Calculated properties

- an extra N atom in amorphous Ta50C25N25, in one cell, at the highest saddle of the easiest endless path, with nearby atoms C 1.48, Ta 2.06, Ta 2.06, Ta 2.09 Å away: r²SCAN (remark: a learned potential made the glass) Bader atomic charge q(N) -1.46 e, N partial volume (approx.) 8.4 Å^3, Δr_max over all host atoms (found for Ta) 0.29 Å
- monoclinic ZrO2(-111) hydroxylated to 4.5 bridged OH groups/nm², N atom (in C12H29N3Ta; bonded to 2 C and Ta; N-C 1.46 to 1.47 Å, N-Ta 2.02 Å) of the adsorbed product of the step O-H* + Ta(NtBu)(NEt2)3 → O-Ta(NtBu)(NEt2)2* + HNEt2, surface concentration Γ = 0.75 nm⁻²: r²SCAN on r²SCAN+rVV10 geometries (remark: the product may have lower forms) Bader effective charge of nitrogen in the ground state -1.26 e, q_Bader(N) with the core hole (hole charge included) -1.19 e, increase in the adsorbate's Bader electron population with the core hole (an overestimate of the charge transfer) 0.22
- Si(100)-(2×1), with one OH and one H on each dimer, and every OH on the same side of the row, N atom (in C12H31MoN4; bonded to 2 C and Mo; accepting an H bond from O) of reacted Mo(NtBu)2(NMe2)2 (turned into C12H31MoN4 (with H from the slab, on O)), coverage 0.42 per nm²: r²SCAN on r²SCAN+rVV10 geometries (remark: the surface is metastable, as it has a lower form; other products may be lower) Bader effective charge of nitrogen in the ground state -1.20 e, q_Bader(N) with the core hole (hole charge included) -1.17 e, increase in the adsorbate's Bader electron population with the core hole (an overestimate of the charge transfer) 0.18
- hydroxylated monoclinic HfO2 (-111) facet with 2.3 terminal OH and 2.3 μ-OH groups per nm², N atom (bonded to 2 C and Sn; N-C 1.44 to 1.45 Å, N-Sn 2.08 Å) of intact adsorbed Sn(NMe2)4, surface concentration Γ = 0.76 nm⁻²: r²SCAN on r²SCAN+rVV10 geometries (remark: at best metastable, as a reacted form is lower) Bader effective charge of nitrogen in the ground state -1.30 e, q_Bader(N) with the core hole (hole charge included) -1.20 e, increase in the adsorbate's Bader electron population with the core hole (an overestimate of the charge transfer) 0.13
- BN (F-43m), defect pair of Be on the B site and a vacant N site (Be_B–Va_N), charge +2, atom: N with 3 B at 1.52 to 1.57 Å and 1 Be at 1.58 Å, 1.6 Å from the defect: r²SCAN ground-state partial charge on nitrogen from Bader analysis -2.26 e, defect-induced change in the Bader charge on nitrogen -0.07 e
- wurtzite AlN (P63mc), defect pair of Be on the Al site and a H interstitial defect (Be_Al–H_i), charge 0, atom: N with 1 H at 1.02 Å and 3 Al at 1.89 Å, 1.0 Å from the defect: r²SCAN ground-state partial charge on nitrogen from Bader analysis -2.01 e, defect-induced change in the Bader charge on nitrogen 0.39 e
- bare β-Si3N4(0001), surface N atom (bonded to 2 Si, and to Si of the adsorbate; 0.2 Å below the adsorbate-free surface's top heavy atom) beside intact adsorbed Si(OEt)4, coverage 0.67 per nm²: r²SCAN on r²SCAN+rVV10 geometries (remark: the surface is metastable, as it has a lower form; partly dissociated, with a bond stretched by over 18%) Bader effective charge of nitrogen in the ground state -2.28 e, q_Bader(N) with the core hole (hole charge included) -1.70 e
- α-GaN, defect pair of Be on the Ga site and P on the N site (Be_Ga–P_N), charge state +1: r²SCAN Bader charge of one N atom 1.5 Å from the defect center -1.73 e, N Bader charge (mean of 2 atoms, 2.2 Å from defect centre) -1.78 e, Bader charge of one Ga atom 2.8 Å from the defect center 1.48 e, Ga Bader charge (mean of 2 atoms, 3.0 Å from defect centre) 1.44 e, Ga Bader charge (mean of 2 atoms, 3.1 Å from defect centre) 1.60 e, Bader charge of one N atom 3.2 Å from the defect center -1.60 e